We ran r²SCAN on tetragonal SrAgO₂ in P4/mmm, no. 123 and found that its reaction energy for O₂ evolution is 1.29 eV per molecule and its first-step weight loss due to O₂ release is 3.5 %. We ran r²SCAN on cubic Ba₂ScIrO₆ in Fm3̄m, no. 225 and found that its reaction energy for O₂ evolution is 4.35 eV per molecule and its first-step weight loss due to O₂ release is 6.6 %.